DFT results

Crystal & System & Method & Remark & Total energy difference with respect to the Pca2_1 ferroelectric film [meV per formula unit] \\
\hline
orthorhombic antipolar Hf$_{0.5}$Zr$_{0.5}$O$_{2}$ (space group No. 61, Pbca) containing gadolinium on 6.25% of its cation sites and charge-balancing oxygen vacancies on 1.56% of its O sites & epitaxially strained to the (001) plane of the polar phase at -2% biaxial strain, in its own lowest-energy orientation, single Hf$_{15}$Zr$_{15}$Gd$_{2}$O$_{63}$ SQS & r²SCAN & not checked against measurements & -37.6 \\
centrosymmetric orthorhombic (Pbcn) Hf$_{0.5}$Zr$_{0.5}$O$_{2}$ with Ti dopants on 6.25% of the metal sites & epitaxially strained to the (001) plane of the polar phase at -1% biaxial strain, in its own lowest-energy orientation, single Hf$_{15}$Zr$_{15}$Ti$_{2}$O$_{64}$ SQS & HSE06 on r2SCAN+rVV10 geometries & not checked against measurements & -11.7 \\
polar Pca2₁ HfO$_{2}$ containing Ca on 3.12% of cation sites together with compensating O-site vacancies on 1.56% of O sites & epitaxially strained to the (001) plane of the polar phase at +1% biaxial strain, in its own lowest-energy orientation, single Hf$_{31}$CaO$_{63}$ SQS & r²SCAN & not checked against measurements & -5.8 \\
Si-doped antipolar orthorhombic Pbca HfO$_{2}$ with 6.25% of the cation sites occupied by Si & epitaxially strained to the (001) plane of the polar phase at 0% biaxial strain, in its own lowest-energy orientation, single Hf$_{30}$Si$_{2}$O$_{64}$ SQS & LDA & not checked against measurements & 19.1 \\
antipolar orthorhombic (Pbca) HfO2 with Mg on 3.12% of the cation sites and compensating vacancies on 1.56% of the O sites & clamped to the polar phase's (111) plane at -1% biaxial strain, in its own lowest orientation, one quasi-random Hf31MgO63 cell & GGA-PBEsol & not checked against measurements & -16.4 \\
orthorhombic antipolar ZrO$_{2}$ (space group No. 61, Pbca) containing aluminum on 6.25% of its cation sites and charge-balancing oxygen vacancies on 1.56% of its O sites & epitaxially strained to the (111) plane of the polar phase at 0% biaxial strain, in its own lowest-energy orientation, single Zr$_{30}$Al$_{2}$O$_{63}$ SQS & GGA-PBEsol & not checked against measurements & 9.7 \\
antipolar orthorhombic (Pbca) ZrO2 with Mg on 3.12% of the cation sites and compensating vacancies on 1.56% of the O sites & clamped to the polar phase's (001) plane at -1% biaxial strain, in its own lowest orientation, one quasi-random Zr31MgO63 cell & GGA-PBEsol & not checked against measurements & -12.9 \\
Hf$_{0.5}$Zr$_{0.5}$O$_{2}$ (Pca2₁) doped with Ce at 6.25% of the cation sublattice & epitaxially strained to the (111) plane of the polar phase at -3% biaxial strain, in its own lowest-energy orientation, single Hf$_{15}$Zr$_{15}$Ce$_{2}$O$_{64}$ SQS & LDA & not checked against measurements & -0.5 \\
ZrO$_{2}$ (Pca2₁) doped with Ce at 6.25% of the cation sublattice & epitaxially strained to the (111) plane of the polar phase at +3% biaxial strain, in its own lowest-energy orientation, single Zr$_{30}$Ce$_{2}$O$_{64}$ SQS & r²SCAN & not checked against measurements & 0.0 \\
antipolar orthorhombic (Pbca) ZrO2 with Ca on 3.12% of the cation sites and compensating vacancies on 1.56% of the O sites & clamped to the polar phase's (111) plane at -1% biaxial strain, in its own lowest orientation, one quasi-random Zr31CaO63 cell & HSE06 on r2SCAN+rVV10 geometries & not checked against measurements & -9.4 \\
ZrO$_{2}$ (Pca2₁) doped with Ge at 6.25% of the cation sublattice & epitaxially strained to the (001) plane of the polar phase at +1% biaxial strain, in its own lowest-energy orientation, single Zr$_{30}$Ge$_{2}$O$_{64}$ SQS & GGA-PBEsol & not checked against measurements & -3.8 \\
ZrO$_{2}$ (Pca2₁) doped with Ti at 6.25% of the cation sublattice & epitaxially strained to the (001) plane of the polar phase at +3% biaxial strain, in its own lowest-energy orientation, single Zr$_{30}$Ti$_{2}$O$_{64}$ SQS & GGA-PBEsol & not checked against measurements & -17.1 \\